Calculated properties

- BaRuZnGe2 (space group I-4m2): r²SCAN-L DOS within ~0.2 eV of EF 0.625 states/eV per atom
- Ba2NiSi3 (space group No. 25): DFT-LDA DOS within ~0.2 eV of EF 0.640 states/eV per atom
- CNb2Zn (space group No. 194), +2% biaxial strain in the (10-10) plane: HSE06 hybrid DFT DOS within ~0.2 eV of EF 0.224 states/eV per atom, strain energy 9.255 meV atom⁻¹, mean biaxial stress (tension positive) 5.749 GPa
- Cu2Si2Y (space group No. 139): LAK DOS within ~0.2 eV of EF 0.215 states/eV per atom
- face-centered cubic Pd: WC DOS within ~0.2 eV of EF 2.189 states/eV per atom, mean carrier speed at the Fermi energy 3.014 10⁵ m/s
- Ga2IrSc (space group No. 63), at 1.5 GPa: DFT-LDA DOS within ~0.2 eV of EF 0.606 states/eV per atom
- InMg2Zr (space group No. 123): revTPSS DOS within ~0.2 eV of EF 0.580 states/eV per atom
- C4Hf2MoZr (space group No. 47), on the lattice of Ti2ZrMoC4: HSE06 hybrid DFT DOS within ~0.2 eV of EF 0.269 states/eV per atom
- Al4FeMn3 (space group No. 123), +3% biaxial strain in the (110) plane, other dimensions held: HSE03 (remark: doubtful: it relaxed to a cell whose proportions differ from the given one's by over 8%) DOS within ~0.2 eV of EF 0.363 states/eV per atom, spin polarisation in the vicinity of the Fermi level -49.57 %, max. atomic spin moment ms 4.116 μ_B, strain energy 12.25 meV atom⁻¹, mean biaxial stress (tension positive) 4.486 GPa
- Zr2Ni2Ga (space group Cmmm), on the lattice of Ti2Ni2Ga: vdW-DF3-opt2 DOS within ~0.2 eV of EF 0.679 states/eV per atom
- RhSi2 (space group No. 225): HISS DOS within ~0.2 eV of EF 0.270 states/eV per atom, mean carrier speed at the Fermi energy 10.51 10⁵ m/s, isotropic shear modulus μ (Hill approximation) 14.38 GPa, E_Hill 42.07 GPa, elastic modulus C11 196.2 GPa, elastic modulus C12 186.0 GPa
- NbRu3 (space group No. 25): GGA-PBEsol DOS within ~0.2 eV of EF 1.057 states/eV per atom, mean carrier speed at the Fermi energy 3.717 10⁵ m/s, free-carrier plasma energy averaged over all directions 6.057 eV, product of resistivity and electron mean free path, averaged over directions 6.319 10⁻¹⁶ Ω m², energy per atom referenced to the P63/mmc structure 55.31 meV atom⁻¹
- HfRh2Zn (space group No. 225): SCAN+rVV10 DOS within ~0.2 eV of EF 0.140 states/eV per atom
- Zr2Te (space group P-3m1): DFT-LDA DOS within ~0.2 eV of EF 0.434 states/eV per atom, mean carrier speed at the Fermi energy 2.121 10⁵ m/s
- PdRu5Si4 (space group No. 123): HISS DOS within ~0.2 eV of EF 0.318 states/eV per atom
- YPt2Cu (space group I4/mmm): M06-SX DOS within ~0.2 eV of EF 0.227 states/eV per atom, mean carrier speed at the Fermi energy 9.246 10⁵ m/s
- Mo6Ta2Ti (space group No. 162): HSE12s+SOC DOS within ~0.2 eV of EF 0.525 states/eV per atom
- C4MoTi2W (space group No. 10): r²SCAN-L DOS within ~0.2 eV of EF 0.319 states/eV per atom
- WC-type HfS: BLYP DOS within ~0.2 eV of EF 0.076 states/eV per atom
- Al3Mg (space group No. 139), on the lattice of VAl3: OFR2 DOS within ~0.2 eV of EF 0.342 states/eV per atom, mean carrier speed at the Fermi energy 12.65 10⁵ m/s
- HfB (space group Cmcm): HSE03 DOS within ~0.2 eV of EF 0.355 states/eV per atom, mean carrier speed at the Fermi energy 6.056 10⁵ m/s
- AgLu2Pd (space group No. 123): LDA+U (remark: doubtful) DOS within ~0.2 eV of EF 0.571 states/eV per atom, mean carrier speed at the Fermi energy 6.547 10⁵ m/s
- SrMgCd5 (space group I-4m2): r2SCAN meta-GGA DOS within ~0.2 eV of EF 0.298 states/eV per atom
- MoZn5 (space group No. 65): r2SCAN meta-GGA DOS within ~0.2 eV of EF 0.331 states/eV per atom, isotropic shear modulus μ (Hill approximation) 65.87 GPa, E_Hill 168.9 GPa, VRH Poisson's ratio 0.282, vL (polycrystal) 5.107 km/s, aggregate shear-wave velocity VS 2.812 km/s
- Hf6CNO (space group P312), -4.5% uniaxial strain along [1-100], other dimensions held: r2SCAN meta-GGA DOS within ~0.2 eV of EF 0.600 states/eV per atom, strain energy 35.09 meV atom⁻¹, applied uniaxial stress (σ > 0 for tension) -16.60 GPa
- AuCa2Co3 (space group No. 166), +1% biaxial strain in the (10-10) plane: HISS DOS within ~0.2 eV of EF 0.280 states/eV per atom, spin polarisation in the vicinity of the Fermi level 6.51 %, max. atomic spin moment ms 1.935 μ_B, strain energy 1.431 meV atom⁻¹, mean biaxial stress (tension positive) 1.180 GPa
- TiWCr2 (space group Fm-3m): LAK DOS within ~0.2 eV of EF 1.095 states/eV per atom, mean carrier speed at the Fermi energy 3.937 10⁵ m/s
- Cu2NiO2 (space group No. 166): GGA-PBEsol DOS within ~0.2 eV of EF 0.458 states/eV per atom, spin polarisation in the vicinity of the Fermi level 60.83 %, max. atomic spin moment ms 0.855 μ_B
- AuPt2 (space group No. 139), on the lattice of Pt2Pd: HISS DOS within ~0.2 eV of EF 0.762 states/eV per atom, mean carrier speed at the Fermi energy 5.696 10⁵ m/s
- CGe3Pb6 (space group No. 160): vdW-DF DOS within ~0.2 eV of EF 0.252 states/eV per atom
- Al5N2As3 (space group Cm): WC DOS within ~0.2 eV of EF 0.045 states/eV per atom
- Ni3S (space group No. 63): r2SCAN meta-GGA DOS within ~0.2 eV of EF 0.815 states/eV per atom, isotropic shear modulus μ (Hill approximation) 56.45 GPa, E_Hill 150.2 GPa, VRH Poisson's ratio 0.331, vL (polycrystal) 5.483 km/s, aggregate shear-wave velocity VS 2.758 km/s